{"compound": "InAl7N8", "space_group": "Cm", "system": "Ce on In's site, an ordered alloy", "method": "DD-RSH-CAM", "remark": "this charge state isn't settled", "distance from the Ce atom to its nearest neighbour, N (charge +2) [Å]": 2.09, "displacement of the Ce atom from the lattice site (charge +2) [Å]": 0.13}